Compound & Space group & Case & Method & Remark & Result \\
\hline
monoclinic Al$_{2}$GaP$_{2}$As & Cm, No. 8 & Cu$_\text{i}^{0}$, 36-atom host supercell, chemical potentials taken from the elemental phases & HSE06 & doubtful: it includes the strain energy of another functional's geometry & formation energy E$_{f}$ 2.10 eV \\
GaSe & - & Cl$_\text{Se}$ in a sheet, on 1 of 18 sublattice sites & r²SCAN & doubtful & E$_{vac}$ − E$_{F}$ 3.65 eV \\
monoclinic ordered Mg$_{0.5}$Hg$_{0.5}$Te$_{0.25}$Se$_{0.75}$ & Pm, No. 6 & - & LDA & doubtful: it includes the strain energy of another functional's geometry & excess enthalpy over a mechanical mixture of Pmn21 MgHgTe$_{2}$ and Pmn21 MgHgSe$_{2}$ 27.00 meV per atom \\
hexagonal Cd$_{3}$Pd & P6$_{3}$/mmc, No. 194 & - & r²SCAN & - & V/N 20.1 Å3/atom \\